Calculated properties

[r2SCAN meta-GGA] AlRuBiLaO6 (R3): lowest zone-center optical phonon frequency (negative if imaginary) = -870.7 cm-1